Calculated properties

Compound & Symmetry & System & Method & 50% thermal conductivity accumulation frequency at 100 nm grain size [cm^-1] & 90% thermal conductivity accumulation frequency at 100 nm grain size [cm^-1] \\
\hline
SnAlSbO6 & #163 & at 600 K & DFT-r2SCAN & 121 & 300 \\
W3VSe8 & #187 & at 300 K & r²SCAN+rVV10 & 82 & 128 \\